Computed values

the Σ7 (0001) twist grain boundary in hcp Ru | PBEsol + Landauer transport (remark: the same calculation in r2SCAN missed its lab check) | Sharvin-corrected specific resistance: 0.626 fΩ m² | electron reflection coefficient R (mean): 51.2 % | Landauer conductance per unit area: 0.8184 ×10¹⁵ S/m²